Computed values

harmonic transition-state theory on rev-vdW-DF2 run on the reaction RhCl(CO)2* → RhCl(CO)* + CO* on Rh(111) precovered with 7.9 CO per nm², 1.01 nm² cell (remark: this method missed its lab check on clean surfaces' barriers; an adsorbed state may be short-lived; may be too fast, as any rise to the separated fragments isn't counted) finished: log10 of the forward rate constant in s⁻¹ at 200 °C = 9.1, log10 of the forward rate constant in s⁻¹ at 300 °C = 9.7, log10 of the forward rate constant in s⁻¹ at 400 °C = 10.1
harmonic transition-state theory on optB88-vdW//rev-vdW-DF2 run on MoCl3* → MoCl2* + Cl* on the Si-terminated tetragonal MoSi2(112) surface (remark: the same calculation in rev-vdW-DF2 missed its lab check on barriers) finished: log10 of the forward rate constant in s⁻¹ at 200 °C = 10.1, log10 of the forward rate constant in s⁻¹ at 300 °C = 10.5, log10 of the forward rate constant in s⁻¹ at 400 °C = 10.8, log10 kb (s⁻¹ per site, unit coverages) at 300 °C = 6.5